First-principles data

r²SCAN predicts that FePd4Zn in P4/mmm (shear strain of +2.4% between the [110] and [001] directions) (remark: not the ground state) has a density of states within about 0.4 eV of the Fermi level of 0.522 states/eV per atom and a largest spin moment on one atom of 3.386 μB.

r2SCAN+SOC predicts that TaNb6WC4 in P3m1 ((0001) in-plane biaxial strain of +0.5%) has a density of states within about 0.4 eV of the Fermi level of 0.380 states/eV per atom.

optB88-vdW predicts that La4Y2Ge3Se3 in C2/m has a density of states within about 0.4 eV of the Fermi level of 0.364 states/eV per atom.

mBEEF gives V2RuIrRh8 in C2/m a density of states within about 0.4 eV of the Fermi level of 0.877 states/eV per atom.

r²SCAN gives Ni8Sb2P in C2/m (at the lattice parameters of Ni8As2P) a density of states within about 0.4 eV of the Fermi level of 0.526 states/eV per atom.

r²SCAN gives Mg8Cu5AuGe2 in C2/m (under 2 GPa pressure) a density of states within about 0.4 eV of the Fermi level of 0.263 states/eV per atom.

PBEsol gives In6N3PAs2 in P3m1 (P3m1 site ordering, fraction of unlike pairs = 17%) a density of states within about 0.4 eV of the Fermi level of 0.132 states/eV per atom and an energy relative to the P3m1 order with 33% unlike pairs of -10.75 meV/atom.

r2SCAN+D3(BJ) predicts that Pt3PdSe8 in R-3m (shear strain of +5.4% between the [11-20] and [0001] directions) has a density of states within about 0.4 eV of the Fermi level of 0.135 states/eV per atom, an energy relative to the unstrained cell of 1.589 meV/atom and a shear stress of 0.399 GPa.

PBEsol gives TiNb11 in Cmmm (-1% strain applied along the [100] axis) a density of states within about 0.4 eV of the Fermi level of 1.440 states/eV per atom.

optPBE-vdW predicts that CaIrCoSi2 in C2 has a density of states within about 0.4 eV of the Fermi level of 0.429 states/eV per atom.

r²SCAN gives VMo2TaS8 in P3m1 a density of states within about 0.4 eV of the Fermi level of 0.198 states/eV per atom, a spin polarisation near the Fermi level of -29.22 % and a largest spin moment on one atom of 1.039 μB.

LDA predicts that VTi2Si3C6 in P3m1 (+2% uniaxial strain along [11-20]) has a density of states within about 0.4 eV of the Fermi level of 0.323 states/eV per atom.